compound & space group & case & method & remark & net spin moment [μ_B/atom] \\
\hline
hexagonal vanadium(II) selenide & P6$_3$/mmc, hexagonal & - & DFT-LDA & not the ground state & 0.86 \\
tetragonal Ti$_2$AgAl & I4/mmm, tetragonal & - & DFT (PBEsol) & - & 0.16 \\
cubic LuNiSb & F$\bar{4}$3m, cubic & in the ScNiSb lattice & hybrid DFT (HSE06) & - & 0.00 \\